According to r²SCAN, the (010) surface plane of Mo₂IrB₂ in Pnnm (B termination above Ir) has a direction-averaged surface stress (tensile positive) of 3.3 N/m.
According to r²SCAN, the (001) surface plane of ThCo in Cmcm (ThCo termination above ThCo) has a direction-averaged surface stress (tensile positive) of 1.6 N/m.
According to r²SCAN, the (001) surface plane of La₂Ni₅B₄ in C2/m (a half layer of Ni termination above La) has a direction-averaged surface stress (tensile positive) of 2.0 N/m.
According to r²SCAN, the (100) surface of WMo2Al in Ama2 (ending in half a plane of Mo over WMoAl) has a direction-averaged surface stress (tensile positive) of 2.2 N/m.
At the r2SCAN+U level, the (001) surface plane of Ca₂MnTa₂O₈ in C2/c (a half layer of O termination above 2 O, O, Ca₂MnTa₂, O, 2 O, 2 O and 2 O) shows a direction-averaged surface stress (tensile positive) of 2.0 N/m.
At the r2SCAN+rVV10 level, the (116) surface of Ga2AlSb3 in I-4m2 (ending in Ga2AlSb3 over Ga2AlSb3) shows a direction-averaged surface stress (tensile positive) of 0.5 N/m.
At the r²SCAN level, the (110) surface plane of Fe₅Ir in Cmmm (a half layer of Fe termination above Fe, Fe and Ir) shows a direction-averaged surface stress (tensile positive) of 0.6 N/m.
According to r2SCAN+rVV10, the (001) surface of SrYScTe4 in P2/m (ending in half a plane of Sr over 2 Te) has a direction-averaged surface stress (tensile positive) of -0.1 N/m.
At the r²SCAN level, the (100) surface plane of L12 lanthanum tristannide (a half layer of Sn termination above LaSn) shows a direction-averaged surface stress (tensile positive) of 1.5 N/m.
According to r²SCAN, the (100) surface plane of protactinium in I4/mmm (Pa termination above Pa) has a direction-averaged surface stress (tensile positive) of 1.5 N/m.
According to r²SCAN, the (100) surface plane of SrEr₂S₄ in Pnma (Sr termination above S) (remark: 4f levels left out) has a direction-averaged surface stress (tensile positive) of -0.3 N/m.
At the r2SCAN+rVV10 level, the (0001) surface plane of CsTbS₂ in R-3m (a half layer of Cs termination above S) shows a direction-averaged surface stress (tensile positive) of 0.2 N/m.
At the r2SCAN+rVV10 level, the (001) surface plane of YAlC in Cmcm (YAlC termination above YAlC) shows a direction-averaged surface stress (tensile positive) of 1.1 N/m.
At the r²SCAN level, the (11-1) surface plane of BiMoO₄F in C2/m (O termination above Mo, O and 2 O) shows a direction-averaged surface stress (tensile positive) of 0.1 N/m.
According to r²SCAN, the (01-12) surface of Ni3Sn4 in R-3m (ending in Sn over Sn) has a direction-averaged surface stress (tensile positive) of 0.6 N/m.
At the r2SCAN+rVV10 level, the (110) surface plane of NaCl-type tin telluride (a half layer of SnTe termination above SnTe) shows a direction-averaged surface stress (tensile positive) of 0.0 N/m.
At the r²SCAN level, the (0001) surface plane of Nb₁₀Si₇ in P-31m (a half layer of Nb₂Si termination above 3 Si) shows a direction-averaged surface stress (tensile positive) of 3.1 N/m.
According to r²SCAN, the (110) surface plane of LiMg₂Tl in Fm-3m (LiMg₂Tl termination above LiMg₂Tl) has a direction-averaged surface stress (tensile positive) of 1.3 N/m.
At the r²SCAN level, the (10-11) surface plane of chromium(III) telluride in P-31c (a half layer of Cr termination above Te) shows a direction-averaged surface stress (tensile positive) of 0.1 N/m.
At the r²SCAN level, the (100) surface plane of YCuAs₂ in P4/nmm (YCuAs₂ termination above YCuAs₂) shows a direction-averaged surface stress (tensile positive) of 0.1 N/m.
According to r²SCAN, the (10-11) surface plane of HfZr₃Ru₄ in R-3m (a half layer of Hf termination above Ru) has a direction-averaged surface stress (tensile positive) of 1.9 N/m.
According to r²SCAN, the (001) surface plane of Ca₃PtZn₃ in C2/m (Zn termination above CaPt) has a direction-averaged surface stress (tensile positive) of 0.5 N/m.
According to r²SCAN, the (110) surface plane of CaAgGe₂O₆ in C2/c (O termination above Ca) has a direction-averaged surface stress (tensile positive) of 0.9 N/m.
According to r2SCAN+rVV10, the (001) surface plane of La₇GaBi₂N₂ in I4/mmm (La termination above Bi) has a direction-averaged surface stress (tensile positive) of 0.3 N/m.
At the r²SCAN level, the (10-10) surface of Mg3Sn in P63/mmc (ending in MgSn over 2 Mg) shows a direction-averaged surface stress (tensile positive) of 1.2 N/m.
According to r2SCAN+rVV10, the (111) surface of rock-salt ScSb in Fm-3m (ending in half a plane of Sb over Sc) has a direction-averaged surface stress (tensile positive) of 0.0 N/m.
At the r2SCAN+rVV10 level, the (0001) surface plane of Na₄CdP₂ in R-3m (Na termination above P) shows a direction-averaged surface stress (tensile positive) of 0.3 N/m.
At the r²SCAN level, the (10-10) surface plane of NiAs-type manganese antimonide in P6₃/mmc (Sb termination above 2 Mn) shows a direction-averaged surface stress (tensile positive) of 0.5 N/m.
At the r²SCAN level, the (100) surface plane of Sr₂ZrTiO₆ in I4/m (O termination above O and Sr₂ZrTiO₂) shows a direction-averaged surface stress (tensile positive) of 0.3 N/m.
According to r2SCAN+rVV10, the (10-11) surface plane of InGeTe₂ in R-3m (a half layer of In termination above Te) has a direction-averaged surface stress (tensile positive) of 0.4 N/m.
At the r²SCAN level, the (0001) surface of MnCo2Al4 in R-3m (ending in Al over Co) shows a direction-averaged surface stress (tensile positive) of 1.2 N/m.
According to r2SCAN+rVV10, the (-111) surface plane of C₁₂H₁₂Br₃N₂Sb in P-1 (H (out of CH₂) termination above H, a half layer of H, a half layer of H, CH (out of CH₂) and C) has a direction-averaged surface stress (tensile positive) of 0.1 N/m.